According to ωB97M-V//r2SCAN+rVV10, the ligand transfer F* + TiCl4 → Cl* + TiFCl3, which hands Cl to a top Al atom (originally bonded to 3 O and 3 F; already with 1 Cl in place of as many F) on fluorinated α-Al₂O₃ (0001) surface with an F coverage of 15.3 nm⁻² (surface unit cell of 1.37 nm²) (remark: not checked against measurements; a surface atom is also pulled from its site) has a reaction energy with products still adsorbed, relative to the separated reactants of 1.54 eV.

According to PBEsol, the band of the torsion of OH bonded to Si (mixed with the torsion of OH bonded to Ge; one mode per cell) at the reacting site before the step Ge-O-H* + Hf(NMe2)4 → Ge-O-Hf(NMe2)3* + HNMe2 (earlier: GeCl4 binds at O-H and loses Cl as HCl, then H2O replaces the grafted group's Cl with OH, releasing HCl (three times)) on OH-terminated α-cristobalite SiO₂(101) with 4.9 single Si-OH groups per nm² (1.6 nm² supercell) (remark: not checked against measurements; less sure, as it couples to atoms that were held) has an infrared intensity I⊥ (per cell, field perpendicular to the surface plane) of 1.3 km/mol.

According to DD-PBE0 on HSE06 geometries, B on Ga's site next to Mg on Ga's site in wurtzite GaN (P63mc) (charge 0, spin 1/2, about C1 symmetry, nucleus: Ga with 4 N at 1.92 to 1.94 Å, 1.93 Å from the atom with the most spin) (remark: the isotropic part lacks core polarization) has an isotropic hf interaction constant a of ⁶⁹Ga of -101 MHz and a dipolar hyperfine coupling T(⁶⁹Ga) (A∥ = A_iso + 2T) of -1.15 MHz.

According to CCSD(T)//ωB97X-D3(BJ), the gas-phase EI fragmentation pathway WCl₅(SH) + e⁻ → [WCl₅]⁺ + SH + 2e⁻ (remark: not checked against measurements; some of this molecule's thresholds have a large triples correction) has an Eth (thermochemical, 0 K) of 10.04 eV.

According to rev-vdW-DF2, the elementary step SiH₃Cl* → SiH₂Cl* + H* on CoSi(100) (Co/Si termination, CO precoverage 3.4 nm⁻²) (1.17 nm² surface supercell) (remark: this method missed its lab check on clean surfaces' barriers; it may split as it lands) has an Ea from the adsorbed reactant of 0.33 eV.

According to HSE06 ΔSCF on r2SCAN+rVV10 geometries, an N atom (bonded to 2 C and Hf) of intact adsorbed HfCp(NMe2)3 on F-terminated monoclinic HfO₂(001) (7.6 bridging F/nm²) (at a coverage of 0.95/nm²) (remark: its lab check passed, but had no case like this; one of several forms of this termination; the surface is metastable, as it has a lower form) has a N 1s core ionization energy (relative to the vacuum level of the surface with no adsorbate, calibrated using one experimental peak) of 403.45 eV.

At the r2SCAN ΔSCF level, an O atom (of a hydroxyl; neighbours In at 2.18 Å (which has 5 O), In at 2.22 Å (6 O), In at 2.55 Å (6 O); H at 0.971 Å; 0.97 Å from the defect) at interstitial H (charge +1; as a hydroxyl; nearest metals In at 2.6 Å, In at 2.7 Å, In at 2.7 Å, Zn at 2.9 Å and Ga at 2.9 Å) in amorphous In-Ga-Zn oxide (In:Ga:Zn = 5:1:6) (remark: a learned potential made the glass; includes a lasting rearrangement of the glass; without the cell's charged background, about 0.2 eV higher per unit of positive charge) shows an O 1s core-level shift (CLS) from the mean O binding energy in the pristine film of 1.78 eV.

According to PBEsol on HSE06 geometries, S on O's site next to Zn on Ga's site in beta-Ga2O3 (C2/m) (charge 0, spin 1/2, on the Ga site with 4 O at a mean 1.84 Å and the O site with 3 Ga at a mean 1.91 Å, about Cs symmetry, nucleus: Zn with 3 O at 1.87 to 1.89 Å and 1 S at 2.31 Å, part of the defect, 2.31 Å from the atom with the most spin) (remark: this charge is never the stable one; the isotropic part lacks core polarization) has an isotropic part of the zinc-67 hyperfine coupling of -11.5 MHz and an axial hyperfine parameter b(⁶⁷Zn) (where A∥ = a + 2b) of 3.62 MHz.

According to r2SCAN, an In atom (with a share of the trapped electrons; neighbours O at 2.10, 2.10 and 2.19 Å; nearest metal Ga at 2.67 Å; 1.67 Å from the defect) at an O vacancy (charge 0; the missing O was bonded to 1 In and 2 Ga; nearest metals In at 1.7 Å, Ga at 1.8 Å, Ga at 2.8 Å, Ga at 3.1 Å and In at 3.3 Å) in amorphous ternary oxide containing indium and gallium in a mole ratio of 1 to 2 (remark: not checked against measurements; a learned potential made the glass; includes a lasting rearrangement of the glass; with the core hole its sign may differ) has an initial-state indium 1s core-electron binding energy minus its mean value in the film without defects of 0.43 eV and an initial-state In 1s core-level binding energy shift relative to the same atom in the defect-free structure of 0.34 eV.

According to r2SCAN, I_Ge in diamond-cubic germanium has a nearest-neighbor I-Ge distance (charge state -1) of 2.73 Å and an off-center displacement of I (charge state -1) of 1.02 Å.

At the rev-vdW-DF2 level, the reaction Ni(iPr-amd)2(g) + 2 Al(CH3)2Cl(g) + 1/2 H2(g) → NiAl(s) + Al(CH3)Cl2(g) + 2 CH3CH(CH3)NC(CH3)NC(CH3)CH3(g) + 3 CH4(g) (iPr-amd: N,N'-diisopropylacetamidinate) (remark: this method missed its lab check, putting depositions too far uphill) shows an electronic energy of reaction of -2.35 eV, a reaction Gibbs energy at 200 °C with all gaseous species at partial pressures of 1 bar of -4.08 eV, a reaction Gibbs energy at 300 °C with all gaseous species at partial pressures of 1 bar of -4.42 eV and a reaction Gibbs energy at 400 °C with all gaseous species at partial pressures of 1 bar of -4.75 eV.

At the r2SCAN level, a Zn atom (bonded to 4 O; 3.61 Å from the defect) at an O vacancy (charge 0; the missing O was bonded to 1 Ga and 2 Zn; nearest metals Ga at 1.5 Å, Zn at 1.6 Å, Zn at 1.7 Å, Zn at 3.5 Å and Zn at 3.6 Å) in amorphous ternary oxide containing gallium and zinc in a mole ratio of 1 to 1 (remark: such values missed their lab check; a learned potential made the glass) shows a nuclear quadrupole coupling constant C_Q of ⁶⁷Zn of 23.6 MHz and an EFG tensor asymmetry of 0.72.

At the PBEsol on r2SCAN geometries level, Li migration by the vacancy mechanism in Ti2AlC (P63/mmc) (on Al's site, paired with a vacancy of Al) (remark: not checked against measurements; a structure wasn't relaxed in its final electronic state; activation energies built on it missed their lab check) shows a barrier to migration parallel to the (001) plane of 0.82 eV and a peak energy of the highest impurity–vacancy exchange step, measured from the most strongly bound impurity–vacancy pair of 0.45 eV.

At the r2SCAN level, Cu on Zn's site next to interstitial Li in wurtzite ZnO (P63mc) (charge 0, Cs symmetry, atom: the defect's Li, with 4 O, 1 Cu and 3 Zn as neighbours) shows an ωE (stiffest axis, all other atoms clamped) of 587 1/cm, a single-atom vibrational frequency along the axis of intermediate stiffness with all other atoms frozen of 556 1/cm and an Einstein wavenumber along the softest principal axis (all other atoms fixed) of 376 1/cm.

According to rev-vdW-DF2, the reaction CHCCH* → CHCC* + H* on Al/Ru-terminated RuAl(110) has a C-H separation at the saddle point for the dissociating bond of 1.53 Å, a modulus of the imaginary harmonic frequency of the transition structure on a rigid slab of 831 1/cm, a Bader charge on the adsorbate in the transition state (net) of -1.32 e and a zero-point vibrational energy correction to the forward reaction barrier of -0.14 eV.

At the r2SCAN+rVV10 level, a slab model of the antipolar orthorhombic Pbca HfO₂ (001) surface (free-standing, 6 cation layers) (hkl for a 10.0 × 5.2 × 5.0 Å cell, adsorbate-free, 2 Hf → Al substitution + 1 O vacancy per 52 Å² cell, Al in cation layer 1 from the surface) (remark: not checked against measurements) shows a mean CN_eff(Al) of 4.35, a mean distance from Al to its bonded neighbours of 1.810 Å, an average Bader effective charge of Al of 2.49 e, a minimum Al–Al separation of 3.25 Å, a shortest Al–V_O distance of 2.27 Å and an average change in host bond vectors far from the dopant sites of 0.03 Å.

According to r2SCAN ΔSCF on r2SCAN+rVV10 geometries, an O atom (in ClMoO2; bonded to Mo, and to Si of the surface; one of 2 alike) of reacted MoO2Cl2 (split into ClMoO2 (on Si) and Cl (on Si)) on bare (100)-oriented silicon surface with asymmetric dimers in a primitive (2×2) pattern (at a coverage of 0.85/nm²) (remark: its lab check passed, but had no case like this; other products may be lower) has an O 1s core ionization energy (relative to the vacuum level of the surface with no adsorbate, calibrated using one experimental peak) of 535.70 eV.

At the rev-vdW-DF2//r2SCAN+rVV10 level, the etch step (*N)SiF3 + COF2(g) → *N(COF) + SiF4(g) (COF2 breaking the last Si-N back bond; once the site has reacted with 2 HF; the site also has a dative bond) on β-Si₃N₄(0001) surface with 6.0 NH₂ groups and 6.0 NH groups per nm² (1.50 nm² supercell) (remark: r2SCAN+rVV10 missed its lab check on barriers; a higher saddle may lie on the way; a lower path may exist; other bonds change too; the by-product is still bonded; the reference surface relaxed to a lower form; the saddle covers only a later part of the step; the saddle covers only part of the step) shows an activation energy of the reverse reaction starting from the adsorbed products of 2.96 eV.

According to LAK on r2SCAN geometries, an In atom (bonded to 6 O; to 5 O without the defect; 2.59 Å from the defect) at interstitial H (charge +1; as a hydroxyl; nearest metals In at 2.6 Å, In at 2.6 Å, In at 2.6 Å, In at 2.8 Å and In at 3.2 Å) in amorphous In-Ga oxide (In:Ga = 3:1) (remark: such values missed their lab check, which had only other elements; a learned potential made the glass; includes a lasting rearrangement of the glass) has a ¹¹⁵In NQCC (C_Q) of 390 MHz.

According to r2SCAN, Ar at the Σ5 (210)[001] symmetric tilt grain boundary in bcc Mo (one solute atom per 0.89 nm²) (remark: not checked against measurements) has a ΔE_seg,FS from substitutional bulk Mo, minimum-energy site on either fracture surface, negative if bound of -8.77 eV.

At the r2SCAN level, an extra Ge atom in phosphosilicate glass with one P to eight Si (q = +3, average of the lowest-energy sites of the cells) (remark: this method missed its lab check; the glass is a bond-switching model) shows a separation of the germanium atom from its closest neighbor of 1.75 Å.

According to rev-vdW-DF2 on r2SCAN+rVV10 geometries, the reaction Ta-N + NH3 → Ta-NH2 + H-N of one molecule with one Ta-N bond in vitreous Ta₃N₅ (single 1.97 Å bond picked for low TS energy, attacked Ta 5-fold coordinated by N, leaving N 3-fold coordinated by Ta with its other bonds at 100° and 135° to this one) (remark: the same calculation in r2SCAN+rVV10 missed its lab check on reaction energies; a learned potential made the glass; other bonds change too; the search is unsure in glasses with a metal; the attacked bond doesn't fully break) has a reaction energy ΔE referenced to the isolated molecule and the bare glass, negative if favorable of -0.10 eV.

At the HSE06 ΔSCF on r2SCAN geometries level, a Zn atom (neighbours O at 1.89, 1.91 and 1.92 Å; nearest metal Zn at 3.05 Å; 2.2 Å from the defect) at an O vacancy (charge +2; the missing O was bonded to 2 Ga and 1 Zn; nearest metals Zn at 2.2 Å, Ga at 2.7 Å, Ga at 3.3 Å, Ga at 3.5 Å and Zn at 3.5 Å) in amorphous ternary oxide containing gallium and zinc in a mole ratio of 2 to 1 (remark: not checked against measurements; a learned potential made the glass; without the cell's charged background, about 0.2 eV higher per unit of positive charge) shows a Zn 2p core-level shift (CLS) from the mean Zn binding energy in the pristine film of 0.29 eV.

According to r2SCAN, mode I cleavage on (211) in cobalt disilicide (Fm-3m) (cubic fluorite lattice, fracture between atomic layers initially separated by 1.08 Å, both terminating layers containing cobalt and silicon) has a rigid decohesion energy at an opening of 0.15 Å of 0.149 J/m^2, a rigid decohesion energy at an opening of 0.3 Å of 0.505 J/m^2, a rigid decohesion energy at an opening of 0.45 Å of 0.959 J/m^2, a rigid decohesion energy at an opening of 0.51 Å of 1.151 J/m^2, a rigid decohesion energy at an opening of 0.6 Å of 1.438 J/m^2 and a rigid decohesion energy at an opening of 0.8 Å of 2.042 J/m^2.

According to HSE06, interstitial B near the a-Al₂O₃/a-InGaZn₄O₇ interface (amorphous InGaZn₄O₇ layer, 1.2 Å away from interface 1, bonded to 3 oxygen atom(s) when the charge is +3 and 3 when it is +1) (remark: one site in one model; its depth differs with its charge; this method missed its lab check) has an isotropic HFCC (11B) of the atom with the largest spin population, charge state +2 of 614.9 MHz.

According to r2SCAN+rVV10, the reaction S-S + HBr → S-Br + H-S of one molecule with one S-S bond in vitreous GeS₂ (at one 2.06 Å bond picked for a low transition state, with the attacked S bonded to 1 S and 1 Ge, and the leaving S to 2 S at an angle of 107° to the bond, in the product) (remark: a learned potential made the glass) has a Bader effective charge of the S being attacked of -0.22 e, a Bader charge on the leaving S atom of 0.03 e, a q_Bader(Br of the molecule) of -0.15 e and a QTAIM charge of the transferred H atom of 0.01 e.

At the ωB97M-V/SMD//B3LYP-D4 level, the oxidation of the Ga–P bond in the GaP cluster model Ga(OH)₂(H₂O)-PH₂ by H₂O₂ in aqueous solution (4 additional explicit water molecules, 1 M etchant, stepwise oxidation) (remark: this method missed its lab check; probably too high, as this functional overestimates saddles with a long O-O bond; includes the metal's uptake of water; the metal may hold too few waters) shows a relative free energy of the third TS with respect to the separated reactants, P-O forms, Ga-P breaks, O-O breaks and H transfers, 25 °C of 95.1 kJ/mol.

According to HSE06, Ir_Zr in monoclinic zirconium dioxide (P2₁/c) (spin state with total moment 4 μB for defect charge +3 and 3 μB for defect charge +2) (remark: the spin is unsure) has a ΔQ (+3/+2) of 2.50 amu^½ Å and a largest atom displacement on changing charge state, +3/+2 of 0.14 Å.

According to HISS, a Ge dangling bond back-bonded to three Ge atoms near the Al₂O₃/Ge(001) interface (0.6 Å into the Ge from interface 2, the lower (001) face of Ge against Al2O3, total charge -1, reaction: Ge-H + H in a bond of the channel → bare Ge + H2) (remark: one path at one site in one model; the bonds that change differ from those named; not checked against measurements) has a barrier for the forward reaction of 0.84 eV.

At the ωB97X-D3(BJ) level, the bimolecular gas-phase insertion step GeH₂ + TiBr₄ → Ti(GeH₂Br)Br₃ (remark: the bond is only partly broken in the product) shows a d(Ti–Br) of the broken bond in the product of 2.66 Å, a Ti–Br Mayer bond order in the product (broken bond) of 0.57, a r(Ti–Ge) for the bond formed in the product of 2.48 Å, a Ti-Ge Mayer BO (bond formed, product) of 0.90, a r(Ge–Br) for the bond formed in the product of 2.40 Å and a Ge-Br Mayer BO (bond formed, product) of 0.71.

At the r2SCAN level, migration of the Au interstitial in disilicon dinitride oxide (Cmc2₁) (path: the lowest for long-range travel along one line, charge -1) (remark: a rival form or path lies close; not checked against measurements) shows a migration barrier at a hydrostatic volumetric strain of -1.5% of 0.623 eV, a migration barrier at a hydrostatic volumetric strain of +1.5% of 0.556 eV, an Em at +2% biaxial (001) in-plane strain of 0.466 eV, a migration barrier Em, uniaxially stressed along [100] to -1% strain of 0.611 eV and a migration barrier Em, uniaxially stressed along [100] to +1% strain of 0.565 eV.

According to PBEsol, the band of the antisymmetric stretch of H bonded to B and Si (mixed with the symmetric stretch of H bonded to B and Si; one mode per cell) at the reacting site after the step B2H6(g) → BH3* + BH3(g) (at the two atoms of one dimer (bare Si and bare Si)) on Si₀.₂₅Ge₀.₇₅(001)-2×1:H (termination intact outside the reaction site) (2.5 nm² supercell) (remark: the product may have lower forms) has a ν̃_harm of 1402 1/cm.